DFT results

- La4SbSe2S [Imma], (110) surface, 12.2 Å film: LDA (remark: doubtful: it includes the strain energy of another functional's geometry) surface energy 0.65 J/m2
- Co1 Si1 Zr1(100) surface [Pnma, orthorhombic], film 6.4 angstroms in thickness: PET-OMat-S (machine-learned potential) surface energy 2.12 J/m2
- Ge1 Pd1 Pt1(10-10) surface [P6₃mc, hexagonal], film 14.2 angstroms in thickness: mBEEF (remark: doubtful: it includes the strain energy of another functional's geometry) surface energy 1.68 J/m2
- americium(III) chloride(0001) surface [P6₃/m, hexagonal], film 8.2 angstroms in thickness: PBEsol surface energy 0.32 J/m2
- yttrium disulfide(001) surface [P2₁/c, monoclinic], film 11.6 angstroms in thickness: PET-MAD-S 1.6 (machine-learned potential) surface energy 0.81 J/m2
- Pt4 Rh4 V1(110) surface [I4/mmm, tetragonal], film 11.5 angstroms in thickness: PET-MAD-S 1.6 (machine-learned potential) surface energy 2.00 J/m2
- Ba2 Eu1 O6 Re1(110) surface [Fm-3m, cubic], film 8.9 angstroms in thickness: SevenNet-0 (machine-learned potential) (remark: not the ground state) surface energy 0.72 J/m2
- LiAlSe2 [I-42d], (110) surface, 4.1 Å film: PET-OMat-S (machine-learned potential) surface energy 0.23 J/m2
- Cr1 Ru3(001) surface [Pmmn, orthorhombic], film 9.2 angstroms in thickness: r²SCAN surface energy 2.72 J/m2
- RhNi4 [I4/m], (101) surface, 9.0 Å film: optB88-vdW (remark: doubtful: it includes the strain energy of another functional's geometry) surface energy 2.80 J/m2
- Hf1 Nb2 P1(010) surface [Cmcm, orthorhombic], film 9.8 angstroms in thickness: PBEsol surface energy 2.49 J/m2
- Pb6S5 [C2/m], (110) surface, 17.6 Å film: HSE06 (remark: doubtful: it includes the strain energy of another functional's geometry) surface energy 0.26 J/m2